Calculated properties

scalar-relativistic r2SCAN run on free pair of neutral xenon and tantalum atoms, lowest electronic state found, spin-unrestricted finished: net number of unpaired spins (1.6 Å apart) = 3, net number of unpaired spins (1.8 Å apart) = 5, net number of unpaired spins (2 Å apart) = 5, net number of unpaired spins (2.2 Å apart) = 5, net number of unpaired spins (2.4 Å apart) = 5, net number of unpaired spins (2.6 Å apart) = 5
PBEsol run on β-Si3N4(0001) with 6.0 NH2/nm² and 6.0 NH/nm², band of the rock of CH3 bonded to Si (mixed with the antisymmetric Si-C stretch of CH3 bonded to Si; the 2nd highest in wavenumber of 3 such; 2 modes per cell) at the reacting site after the step N-H* + SiMe2(NMe2)2 → N-SiMe2(NMe2)* + HNMe2, 1.5 nm² cell (remark: such values missed their lab check in r2SCAN+rVV10; the product may have lower forms) finished: harmonic wavenumber (intensity-weighted mean) = 760 cm-1
DLPNO-CCSD(T)/CBS//B3LYP-D4 plus ωB97M-V/SMD solvation with no outer waters run on formation of [VOF(OH)(H2O)3]⁺ from [VO2(H2O)4]⁺ and HF in aqueous solution with release of H2O (remark: not checked against measurements, and ωB97M-V/SMD's mean absolute error on binding constants is 8.1 log units) finished: log10 of the equilibrium constant at 25 °C = -1.5
transition-state theory with Eckart tunneling on r2SCAN-D4//ωB97X-D3(BJ) run on gas-phase reaction Si(CH3)3(NHSi(CH3)3) + cyclo[CH2SiH2CH2SiH2] → Si(CH3)3(CH2SiH2CH2SiH2NHSi(CH3)3), second reactant: a molecular model of a carbosilane ring of two Si; surface modeled: a low-k organosilicate (remark: not checked against measurements) finished: log10 of the rate constant in cm³ molecule⁻¹ s⁻¹ (100 °C, high-pressure limit) = -40.5, log10 of the rate constant in cm³ molecule⁻¹ s⁻¹ (200 °C, high-pressure limit) = -35.5, log10 of the rate constant in cm³ molecule⁻¹ s⁻¹ (300 °C, high-pressure limit) = -32.3, log10 of the rate constant in cm³ molecule⁻¹ s⁻¹ (400 °C, high-pressure limit) = -30.0
rev-vdW-DF2 run on acac adsorbed on Sc/Si-terminated ScSi(010) (axes c < a < b), acac: acetylacetonate (remark: the program warned about an electronic state) finished: shortest bond from adsorbate O to surface Sc = 2.03 Å, shortest bond from adsorbate C to surface Sc = 2.67 Å, longest C-C bond length within the adsorbate = 1.52 Å, C-O bond length within the adsorbate = 1.32 Å
r²SCAN run on a regular O atom near the interface of amorphous Al2O3 on amorphous InGaZn4O7, 1.9 Å into the amorphous Al2O3 from interface 1, total charge +1, reaction: O-H → H on another O, sought towards the channel's middle (remark: one path at one site in one model; the products have a lower arrangement; only H's modes are counted; not checked against measurements) finished: zero-point correction to the forward barrier (with hydrogen) = -0.120 eV, zero-point correction to the forward barrier (with deuterium) = -0.085 eV, zero-point correction to the reverse barrier (with hydrogen) = -0.116 eV, zero-point correction to the reverse barrier (with deuterium) = -0.082 eV, zero-point correction to the reaction energy (with hydrogen) = -0.004 eV, zero-point correction to the reaction energy (with deuterium) = -0.003 eV
rev-vdW-DF2 run on Pt placed in a single Ti vacancy 1.3 Å below the γ-TiAl(110) surface with Al termination, indices of the four-atom cell (remark: this method missed its lab check on pure metals) finished: substitution energy (Pt taken from solid Pt, Ti returned to solid Ti) = -1.20 eV, segregation energy (from the like site 4.2 Å deep, negative if this site is favored) = -0.36 eV
PBEsol run on rutile-type TiO2 with 2 substitutional Al on the Ti sublattice and 1 vacancy on the O sublattice per 8-formula-unit cell, lowest arrangement found, (110) film clamped to the lattice of IrO2, space group Cm (remark: not checked against measurements) finished: lowest zone-center optical phonon (23-atom cell, no LO-TO splitting) = 51 cm-1, highest zone-center optical phonon (23-atom cell, no LO-TO splitting) = 849 cm-1
LAK on r2SCAN geometries run on amorphous InGaZnO4 (cooled at 3 K/ps), O atom (bonded to 1 In, 1 Ga and 1 Zn; 2.88 Å from the defect) at an O vacancy (charge 0; the missing O was bonded to 1 In, 1 Ga and 2 Zn; nearest metals Zn at 1.7 Å, Ga at 1.8 Å, Zn at 2.3 Å, In at 2.4 Å and Zn at 2.9 Å) (remark: such values missed their lab check; a learned potential made the glass; the sign means little, as η is near 1) finished: quadrupole coupling C_Q of ¹⁷O = 4.10 MHz
scalar-relativistic PBE0 run on free pair of neutral neon and platinum atoms, lowest electronic state found, relative to the separate atoms (remark: not checked against measurements; lacks spin-orbit coupling, which matters here) finished: interaction energy (0.9 Å apart) = 138.4 eV, interaction energy (1 Å apart) = 86.29 eV, interaction energy (1.1 Å apart) = 53.43 eV, interaction energy (1.2 Å apart) = 32.80 eV, interaction energy (1.3 Å apart) = 20.02 eV, interaction energy (1.4 Å apart) = 12.23 eV
r2SCAN+rVV10//rev-vdW-DF2 run on the reaction 2 RuCl4(g) + 17 SiH2Cl2(g) → Ru2Si3(s) + 14 SiHCl3(g) + 10 H2(g) (remark: this method missed its lab check, putting depositions too far uphill) finished: electronic reaction energy = -14.63 eV, reaction free energy with each gas at 1 bar (200 °C) = -16.39 eV, reaction free energy with each gas at 1 bar (300 °C) = -16.68 eV, reaction free energy with each gas at 1 bar (400 °C) = -17.00 eV
transition-state theory on rev-vdW-DF2//r2SCAN+rVV10 run on Si(111) capped by a monolayer of H, one on each topmost Si, etch step (*Si)SiH2(OH) + HF(g) + H2O(g) → *SiH + H2O(g) + SiH2F(OH)(g) (HF breaking the last Si-Si back bond, with H2O as the proton's relay), 1.15 nm² cell (remark: r2SCAN+rVV10 missed its lab check on barriers) finished: log10 of the rate constant of crossing the barrier in s⁻¹ (from the adsorbed state, 25 °C) = -9.8, log10 of the rate constant of crossing the barrier in s⁻¹ (from the adsorbed state, 250 °C) = -1.0, log10 of the rate constant of crossing the barrier in s⁻¹ (from the adsorbed state, 600 °C) = 3.6
r2SCAN+SOC run on yttrium rhodium silicide YRhSi (Pnma, orthorhombic), r2SCAN structure, axes b < a < c finished: ballistic conductance per area (across the (001) plane) = 0.263 ×10¹⁵ S/m², ballistic conductance per area (across the (100) plane) = 0.279 ×10¹⁵ S/m², ballistic conductance per area (across the (010) plane) = 0.404 ×10¹⁵ S/m², ballistic conductance per area (across the (110) plane) = 0.382 ×10¹⁵ S/m², ballistic conductance per area (across the (101) plane) = 0.289 ×10¹⁵ S/m², ballistic conductance per area (across the (011) plane) = 0.397 ×10¹⁵ S/m²
r2SCAN+rVV10 run on pristine NiAl(110), reaction aniline → C6H6N* + H* (by C-H scission), 0.92 nm² cell finished: C-H distance at the transition state (a bond that the reaction breaks) = 1.50 Å, lower bound on the transition state's imaginary frequency = 910 cm-1
transition-state theory on optB88-vdW//r2SCAN+rVV10 (no better than guessing on published processes) run on Mo(110) (clean) vs. a-SiO2 (4.1 OH nm⁻²), initial uptake of tricarbonyl(trimethylenemethane)ruthenium with no inhibitor, precursor at 10 Pa (remark: r2SCAN+rVV10 missed its lab check on sticking probabilities; first steps on ideal surfaces, not a film's selectivity; one patch of a glass that a learned potential made; the limits are for a further step that takes 1 s or no time; the reference surface relaxed to a lower form; the slab has a lower form; this approach missed its lab check on selectivity; uptake on Mo(110) may be too high) finished: lower limit of log10 of the uptake rate on Mo(110) over that on SiO2 (250 °C) = 4.7, lower limit of log10 of the uptake rate on Mo(110) over that on SiO2 (350 °C) = 4.8, upper limit of log10 of the uptake rate on Mo(110) over that on SiO2 (250 °C) = 6.9, upper limit of log10 of the uptake rate on Mo(110) over that on SiO2 (350 °C) = 8.7
ωB97M-V//ωB97X-D3(BJ) run on reaction Sc(SiH3)Cl2(g) → Sc(SiH3)Cl(g) + Cl(g) (remark: not checked against measurements) finished: bond dissociation energy at 0 K = 5.11 eV
DD-PBE0 on r2SCAN geometries run on an extra Cu atom in amorphous ZrSiO4, charge +1, mean over cells (remark: not checked against measurements; a learned potential made the glass) finished: barrier to migrate 10 Å from its lowest site = 1.30 eV
rev-vdW-DF2 run on gaseous VOF3, from the crystal with space group P21/c, 4 formula units per primitive cell finished: dipole moment = 0.46 D, lowest harmonic wavenumber = 198 cm-1
ωB97X-D3(BJ) run on homogeneous gas reaction in which MoF6 and BCl3 swap ligands to yield MoClF5 and BCl2F finished: Mo-F distance (reacting bond in the first reactant) = 1.82 Å, Mo-F Mayer bond order (reacting bond in the first reactant) = 0.97, Hirshfeld charge on the Mo in the first reactant = 1.15 e, B-Cl distance (reacting bond in the second reactant) = 1.74 Å, B-Cl Mayer bond order (reacting bond in the second reactant) = 1.33, Hirshfeld charge on the B in the second reactant = 0.16 e
r2SCAN+rVV10 run on TiO2 anatase, (101) film at 0% biaxial strain, space group I41/amd, the ideal anatase cell's axes (remark: not checked against measurements) finished: lattice constant a = 3.775 Å, lattice constant b = 3.775 Å, lattice constant c = 9.528 Å, volume per formula unit = 33.94 Å³
r2SCAN+rVV10 run on non-crystalline HfF4, reaction Hf(acac)* + F* + Sn(acac)2(g) → Hf(acac)2* + SnF(acac)(g) at a top Hf atom (originally bonded to 6 F), 1.39 nm² cell (remark: not checked against measurements; a state may be metastable; one site of one small amorphous model) finished: reaction energy of the ligand's uptake = -0.52 eV
optB88-vdW//r2SCAN+rVV10 run on clean (111) facet of Cu, reaction [CH3S]* + Ru(EtCp)2 → EtCp* + [CH3S]Ru(EtCp)* (Ru(EtCp)2 = bis(ethylcyclopentadienyl)ruthenium) at a full inhibitor layer of methanethiol (bound by MeSH → CH3S* + ½ H2; 6.1 per nm²), 1.48 nm² cell (remark: not checked against measurements; a lower path may exist; from a constrained structure, not a true saddle) finished: transition-state energy (relative to the separated reactants) = 1.04 eV, activation barrier (from the adsorbed state) = 2.01 eV
RPBE + transition-state theory with r2SCAN vibrations run on Al adatom on Al-terminated L12 Al3Sc(110), ideal cut, lowest-energy termination (remark: the same calculation in r2SCAN missed its lab check on pure metals' adatoms) finished: log10 of the defect's own diffusion coefficient in cm²/s at 300 °C (across [001]) = -7.2, log10 of the surface mass-transport diffusivity δD in cm³/s at 100 °C (across [001], stoichiometric crystal) = -20.4, log10 of the surface mass-transport diffusivity δD in cm³/s at 300 °C (across [001], stoichiometric crystal) = -16.5, log10 of the surface mass-transport diffusivity δD in cm³/s at 400 °C (across [001], stoichiometric crystal) = -15.4
r2SCAN-D4//ωB97X-D3(BJ) run on the gas-phase dissociative electron attachment e⁻ + [GaI3]2 → GaI3⁻ + GaI3 (remark: not checked against measurements) finished: thermochemical threshold energy at 0 K = -1.52 eV